Calculated properties

Crystal  Case  Theory  Remark  Result
Si vacancy on the Si-terminated (001) surface of MnP-type RhSi  unreconstructed surface, lowest-energy termination  RPBE  not checked against measurements; this ideal face wouldn't be stable in equilibrium  effective energy of formation at 300 °C with respect to the bulk stoichiometric crystal -0.37 eV
gas-phase ion-pair formation e⁻ + TiCpH2 → TiCpH⁺ + H⁻ + e⁻  -  r²SCAN-D4//ωB97X-D3(BJ)  not checked against measurements  thermodynamic threshold (T = 0 K) 8.31 eV
amorphous In-Ga mixed oxide with a molar In-to-Ga ratio of 1:1  hydroxyl's O at interstitial H (charge +1)  r²SCAN ΔSCF  a learned potential made the glass; without the cell's charged background, about 0.2 eV higher per unit of positive charge; some sites include a lasting rearrangement of the glass  site-averaged oxygen 1s core-electron binding energy shift (ΔCEBE) for the 4 sites bonded to 1 indium and 1 gallium atoms, relative to the oxygen mean in the defect-free film 1.10 eV
product complex of the gas-phase abstraction WH2Cp2 + H → WHCp2 + H2  S = 1/2  PW6B95-D3(BJ)//ωB97X-D3(BJ)  not checked against measurements; strong spin-orbit coupling is left out  ΔH(298 K) relative to separated reactants -128.0 kJ mol⁻¹